Q: What does HSE06 give for C at the Si position next to Ti at the Si position (C(Si)–Ti(Si)) in β-Si3N4 [P63/m] (net spin moment: 0 μB for charge -2, 1 μB for charge -3, metastable defect configuration for charge -2) (remark: it has rearranged away from the named sites)?
A: The transition level above valence band (-2/-3) is 4.49 eV and the transition level below conduction band (-2/-3) is 1.28 eV.